Computed values

Within PBEsol + Landauer transport, bcc Mo asymmetric Σ27 35.4° (1 -4 1)/(-11 -4 5) grain boundary with interstitial O (site ranked 18 of 87 by stability with a machine-learned interatomic potential (1 = most stable), 0.79 solute atoms/nm²) (remark: the same calculation in r2SCAN missed its lab check on pure metals' clean boundaries; the solute changed the boundary's structure) is found to have an excess specific resistance relative to the clean boundary of 0.101 fΩ m², an area-normalized resistance of 1.01 fΩ m², a mean electron reflectivity seen from the (1 -4 1) grain of 56.3 %, a mean electron reflectivity seen from the (-11 -4 5) grain of 55.7 % and a Landauer conductance per unit area of 0.5545 ×10¹⁵ S/m².